| Formula | Space group | System | Method | Remark | Formation energy relative to that of another arrangement of the same pair [eV] | Formation energy relative to that of N's most stable site (extreme Al-rich limit, where a native defect costs no energy) [eV] | Formation energy relative to that of N's most stable site (extreme Sc-rich limit, where a native defect costs no energy) [eV] | Formation energy relative to that of N's most stable site (chemical potentials midway between their two extremes) [eV] |
|---|---|---|---|---|---|---|---|---|
| Al2 Sc1 | No. 227 | vacancy-nitrogen pair (V_Sc–N_i), in a hole beside the vacant site | DFT-PBEsol | not checked against measurements | -0.24 | 1.13 | 3.04 | 2.09 |